First-principles data

* PbMgSe2 (#123): optB88-vdW DOS within ~0.2 eV of E_F 0.331 states/eV per atom
* Hf2PdAs4 (#115), shear strain of +0.75% between the [110] and [001] directions: r2SCAN DOS within ~0.2 eV of E_F 0.342 states/eV per atom, strain-induced change in total energy 0.193 meV per atom, τ 0.446 GPa